Calculated properties

Crystal	System	Method	Remark	Electronic energy of reaction [eV]	Reaction free energy at 200 °C with each gas at 1 bar [eV]	Reaction free energy at 300 °C with each gas at 1 bar [eV]	Reaction free energy at 400 °C with each gas at 1 bar [eV]
the reaction Ru(CH2CHCHCH2)(PhEt)(g) + 24 N2O(g) → Ru(s) + 12 CO2(g) + 8 H2(g) + 24 N2(g)	PhEt: ethylbenzene	optB88-vdW//rev-vdW-DF2	this method missed its lab check, putting depositions too far uphill	-56.50	-71.62	-74.26	-76.96